First-principles data

- SnAsSe, sheet: DFT-r2SCAN mean distance to the closest neighbouring atom 2.514 Å, z_max − z_min of the atomic positions 3.636 Å, lattice parameter a 5.392 Å, b-axis lattice constant 10.95 Å, average of the 4 shortest interatomic distances from the Sn site 2.603 Å
- BaPd2P2 (space group P4/mmm), at 2 GPa: DFT (LDA) cell volume per atom 18.8 Å³/atom